PBEsol gives Al3PAsSb (space group Cm) a density of 3.565 g/cm³, a mean distance to the nearest neighbour of 2.437 Å, a lattice constant a of 13.52 Å, a lattice constant b of 4.079 Å, a lattice constant c of 5.761 Å and a β of the conventional cell of 115.2 °.
LDA (VWN) gives LuScAuGa (space group F$\bar{4}$3m, No. 216) a density of states within about 0.2 eV of the Fermi level of 0.700 states/eV per atom and a mean Fermi velocity of 3.702 10⁵ m/s.